r2SCAN+rVV10 with HSE06 band edges predicts that O on As's site in SrCa8As6 [R-3] has a transition level above valence band (+1/0) of 1.44 eV, a transition level below conduction band (+1/0) of 0.61 eV, a transition level above valence band (0/-1) of 1.93 eV and a transition level below conduction band (0/-1) of 0.12 eV.